compound; symmetry; method; result
Nb1 Sb1; P2_13; r2SCAN meta-GGA; total DOS at the Fermi energy calculated with SOC 0.77 per eV per atom
SrMg2Au; Cmcm; r2SCAN meta-GGA; total DOS at the Fermi energy calculated with SOC 0.50 per eV per atom
CrMnIrSi; F-43m; r2SCAN meta-GGA; "total DOS at the Fermi energy calculated with SOC 0.37 per eV per atom; cohesive energy per atom with spin-orbit coupling (SOC) 4.90 eV atom⁻¹"
NaSrPt6B2; P6/mmm; r2SCAN meta-GGA; total DOS at the Fermi energy calculated with SOC 0.30 per eV per atom
La2Ni3AuSn4; P-4m2; r2SCAN meta-GGA; total DOS at the Fermi energy calculated with SOC 0.49 per eV per atom
Ca1 Ga1 Ir1 Sn1; C2/m; r2SCAN meta-GGA; total DOS at the Fermi energy calculated with SOC 0.41 per eV per atom
O12 Ta2 Y5; C2/m; r2SCAN meta-GGA; "total DOS at the Fermi energy calculated with SOC 0.06 per eV per atom; cohesive energy per atom with spin-orbit coupling (SOC) 7.29 eV atom⁻¹"
Pt1 Rb1 Si1; Cmce; r2SCAN meta-GGA; "total DOS at the Fermi energy calculated with SOC 0.22 per eV per atom; cohesive energy per atom with spin-orbit coupling (SOC) 4.07 eV atom⁻¹"
Al1 Ta1 Zn2; P4/mmm; r2SCAN meta-GGA; "total DOS at the Fermi energy calculated with SOC 0.20 per eV per atom; cohesive energy per atom with spin-orbit coupling (SOC) 3.72 eV atom⁻¹"
Al4 Ir1 La1 Rh2; R-3m; r2SCAN meta-GGA; "total DOS at the Fermi energy calculated with SOC 0.35 per eV per atom; cohesive energy per atom with spin-orbit coupling (SOC) 5.30 eV atom⁻¹"
Hf2 Si4 Ti3; P2_1/c; r2SCAN meta-GGA; "total DOS at the Fermi energy calculated with SOC 0.53 per eV per atom; cohesive energy per atom with spin-orbit coupling (SOC) 5.86 eV atom⁻¹"
In1 Pt1; P6_3/mmc; r2SCAN meta-GGA; total DOS at the Fermi energy calculated with SOC 0.31 per eV per atom
Ag1 As1 Sb2; P4mm; r2SCAN meta-GGA; total DOS at the Fermi energy calculated with SOC 0.36 per eV per atom
Ba1 Sn2 Sr1 Zn2; P-3m1; r2SCAN meta-GGA; total DOS at the Fermi energy calculated with SOC 0.17 per eV per atom
Rh2VTe6; C2/m; r2SCAN+rVV10; total DOS at the Fermi energy calculated with SOC 0.42 per eV per atom
As1 Bi1 La4 Te2; P2/m; r2SCAN+rVV10; total DOS at the Fermi energy calculated with SOC 0.47 per eV per atom
Au3 Cu1 Pt1; C2/c; r2SCAN meta-GGA; total DOS at the Fermi energy calculated with SOC 0.35 per eV per atom
In5 Sn6 Sr4; Cmc2_1; r2SCAN meta-GGA; total DOS at the Fermi energy calculated with SOC 0.27 per eV per atom
In12 Mg3 Sn1; P4/mmm; r2SCAN meta-GGA; total DOS at the Fermi energy calculated with SOC 0.40 per eV per atom
BaAg4Au8; I4/mmm; r2SCAN meta-GGA; total DOS at the Fermi energy calculated with SOC 0.21 per eV per atom
Bi1 Ir1 Zn1; I4/mmm; r2SCAN meta-GGA; total DOS at the Fermi energy calculated with SOC 0.39 per eV per atom
Au3 Pd2; Cmcm; r2SCAN meta-GGA; total DOS at the Fermi energy calculated with SOC 0.29 per eV per atom
V2CoPt3; Cmmm; r2SCAN meta-GGA; "total DOS at the Fermi energy calculated with SOC 0.73 per eV per atom; cohesive energy per atom with spin-orbit coupling (SOC) 5.36 eV atom⁻¹"
Au5In4Ga; P1; r2SCAN meta-GGA; total DOS at the Fermi energy calculated with SOC 0.33 per eV per atom
Cu1 Pu1 Rb1 Se1 Te2; P2_1/m; r2SCAN+rVV10; total DOS at the Fermi energy calculated with SOC 0.44 per eV per atom
Au2 Ba3 Sn7; Cmmm; r2SCAN meta-GGA; total DOS at the Fermi energy calculated with SOC 0.42 per eV per atom
Ca1 Sn2 Y2; P4/mbm; r2SCAN meta-GGA; total DOS at the Fermi energy calculated with SOC 0.39 per eV per atom
YRu4Sn6; I-42m; r2SCAN meta-GGA; total DOS at the Fermi energy calculated with SOC 0.64 per eV per atom
LaPt3Ge; Cmcm; r2SCAN meta-GGA; total DOS at the Fermi energy calculated with SOC 0.45 per eV per atom
Ge2 Ir1 Y6; P-62m; r2SCAN meta-GGA; total DOS at the Fermi energy calculated with SOC 0.60 per eV per atom
Pd8Sn2Bi; Immm; r2SCAN meta-GGA; total DOS at the Fermi energy calculated with SOC 0.36 per eV per atom
Cu1 Pt4 Zn1; P4/mmm; r2SCAN meta-GGA; "total DOS at the Fermi energy calculated with SOC 0.66 per eV per atom; cohesive energy per atom with spin-orbit coupling (SOC) 4.58 eV atom⁻¹"